Computed values

A surface Cu atom (bonded to 9 Cu, and to C of the adsorbate; 0.1 Å above the adsorbate-free surface's top heavy atom; one of 2 alike) beside intact adsorbed tricarbonyl(1,3-cyclohexadiene)ruthenium on bare Cu(111) (coverage 1.14 per nm²) was studied in r²SCAN+rVV10 (remark: at best metastable, as a reacted form is lower), where its shortest bond length Cu-Cu equals 2.52 Å, its longest bond length Cu-Cu equals 2.59 Å and its bond length Cu-C (to the adsorbate) equals 2.01 Å.